[r2SCAN+rVV10] α-cristobalite SiO2(101) with a single-silanol density of 4.9 nm⁻², reaction O-W(NtBu)2(NMe2)* + H2O + H2O → O-W(NtBu)2(OH)* + HNMe2 + H2O (co-reactant's ligand exchange; following O-H* + W(NtBu)2(NMe2)2 → O-W(NtBu)2(NMe2)* + HNMe2; the grafted W is bonded to one O of the surface), cell area 1.63 nm²: highest occupied level of the slab (after the step, with any gaseous product gone, relative to vacuum) = -6.24 eV, lowest unoccupied level of the slab (after the step, with any gaseous product gone, relative to vacuum) = -1.89 eV, change in the cell's outward dipole (after the step, with any gaseous product gone, from the surface before the step) = 0.01 e Å